DFT results

Within r2SCAN meta-GGA, Ti at a Σ = 5 (001) twist boundary in fcc Cu (area per solute atom of 0.64 nm²) (remark: not checked against measurements) is found to have a surface binding energy of the solute relative to a substitutional site in bulk Cu, negative for binding, at the most stable site on either fracture surface of -0.11 eV.